Calculated properties

When Zn-site Hf in chalcopyrite ZnSiP₂ (1 out of 8) is calculated with PBEsol (remark: doubtful), the net spin moment of the cell is 0.295 μB and the largest spin moment on one atom is 0.098 μB.
We ran PBEsol on neutral Au on the S site (site 3 of 4) in AuAsS₄ [P1̄] (supercell size: 36 atoms) and found that its net spin moment of the cell is 1 μB and its largest spin moment on one atom is 0.238 μB.
We ran r2SCAN+rVV10 on Cd-site Pt in In₂CdO₄ [I4₁/amd] (1 out of 4) (remark: doubtful: the run may have ended in a false, metastable or unconverged electronic or spin state) and found that its net spin moment of the cell is 2.074 μB and its largest spin moment on one atom is 1.247 μB.
We ran r2SCAN on Ge-site Bi in thortveitite-type Sc₂Ge₂O₇ [C2/m] (1 out of 6) and found that its net spin moment of the cell is 1 μB and its largest spin moment on one atom is 0.241 μB.